Calculated properties

gamma-titanium aluminide (P4/mmm, No. 123) (sheared by +3% between the [110] and [001] axes) was studied in BLYP, where its density of electronic states g(E) within roughly 0.2 eV on either side of the Fermi level equals 0.928 states/eV per atom, its Fermi velocity averaged over the Fermi surface equals 3.587 10⁵ m/s, its strain energy per atom equals 4.516 meV per atom and its shearing stress equals 2.855 GPa.